Calculated properties

Q: What does PBEsol give for trigonal VMn3Sn2C2 (space group No. 156)?
A: The incompressibility is 164 GPa.

Task: estimate the rev-vdW-DF2 result for L12 VPd3.
Answer: density of states within about 0.4 eV of the Fermi energy 1.059 states/eV per atom, near-EF spin polarization 74.09 % and maximum site-projected spin moment 1.301 μ_B

Q: What does HISS give for tetragonal BaAuSn2Ge (space group No. 107)?
A: The incompressibility is 62 GPa.

Q: What does optB88-vdW give for tetragonal Ag2SI4 (space group No. 87)?
A: The formation energy per atom is -0.34 eV atom⁻¹.

Q: What does PBEsol give for monoclinic Sn2PbS2I2 (space group No. 12) (remark: doubtful)?
A: The low-frequency dielectric constant is 44.7.

Q: What does PBEsol give for monoclinic ordered Al0.25Ga0.75O (space group No. 5) (remark: doubtful)?
A: The directionally averaged hole effective mass (harmonic mean) is 0.733 m₀.

Task: estimate the PET-OMAD-S+D3(BJ) (machine-learned potential) result for CsRb2Au3Sb2 (space group R-3m).
Answer: volume per atom 29.8 A^3/atom

Task: estimate the PBEsol result for BaSr5O2S4 (space group Cm).
Answer: incompressibility 56 GPa